{"formula": "reaction OH* → H* + O* on Si-terminated tetragonal MoSi2(112) precovered with 12.1 O per nm²", "case": "periodic surface cell of 1.24 square nanometres", "xc": "optB88-vdW//rev-vdW-DF2", "remark": "the same calculation in rev-vdW-DF2 missed its lab check on clean surfaces' barriers; the surface itself rearranges; the layer rearranges into a higher form than its reference, and a lower one may exist; the layer has a lower arrangement that the search missed; the barrier may be too high, as the path starts above the reactants' lowest state; may include a further rebuilding of the surface", "activation barrier from the adsorbed reactant [eV]": 2.13, "reverse activation barrier from the separately adsorbed products [eV]": 1.20}